Calculated properties

[r²SCAN] YIrO4 (space group P21/c), S substituting for O (site 1 of 4), 1 in 32: substitution energy = 3.00 eV
[BLYP] La3ZnIn2(110) surface (space group P4/mmm, No. 123), 5.3-Å-thick slab: work function = 1.84 eV
[EAM (force field)] Fe7Co(110) surface (space group Fmmm, No. 69), 4.0-Å-thick slab: surface energy = 1.35 J/m2
[HSE06] SnWO5 (space group C2, No. 5), Al_Sn, on 1 of 4 sublattice sites (remark: doubtful: it includes the strain energy of another functional's geometry): substitution energy = -1.63 eV
[MACE-MPA-0 (machine-learned potential)] Na4PtO4 (space group I4/m): elastic constant C44 = 13.95 GPa, highest zone-centre vibration of the computed cell = 589.2 cm⁻¹, Poisson's ratio (Hill average) = 0.305, longitudinal speed of sound in a polycrystal = 3.618 km/s, transverse speed of sound in a polycrystal = 1.916 km/s, elastic Debye temperature = 265.5 K
[r2SCAN+D3(BJ)] Cu10Zn8InSn (space group I4/mmm, No. 139): formation energy = -0.04 eV/atom
[HSE06] Ba2NiF6, (0001) film, about 9 Å thick (on the ordered crystal's own axes): largest spin moment on one atom = 1.774 μB
[LDA] B2PAs (space group Cm, No. 8), neutral V_As, in-plane biaxial strain of +1.2%, (10-10) orientation (pseudocubic {211}), 36-atom simulation cell: net spin moment of the cell = 0.943 μB, largest spin moment on one atom = 0.303 μB